Computed values

| compound | space group | case | method | remark | result |
|---|---|---|---|---|---|
| bare siloxane-terminated α-quartz SiO2(0001) | - | reaction N2H4 → NHNH2* + H* (dissociative adsorption), 1.44 nm² cell | HSE06-D3(BJ)//r2SCAN+rVV10 with a CCSD(T) cluster correction | not checked against measurements | reactant adsorption energy (negative if bound) -0.33 eV |
| TiSi | Pnma | Zn in an interstitial position | r²SCAN | not checked against measurements | dissolution energy of Zn, referenced to bulk Zn 3.77 eV |
| aqueous conversion of [Zn(CH2N5)2(OH)(H2O)]⁻ (distorted tetrahedral, singlet, ligand bound by 2 ring N) to [Zn(CH2N5)2(OH)(H2O)2]⁻ (trigonal bipyramidal, singlet, ligand bound by 2 ring N) | - | balanced by liquid water; ligand, in any protonation state: 5-aminotetrazolate | LC-ωPBE-D3(BJ)/SMD//B3LYP-D4 with no outer waters | not checked against measurements | change in standard Gibbs free energy at 25 °C 17.7 kJ/mol |
| RuSi | Pm-3m | Li substitutional on Si | r²SCAN | not checked against measurements; may not be converged with the cell's size | solution energy of Li relative to bulk Li and bulk Si -0.95 eV |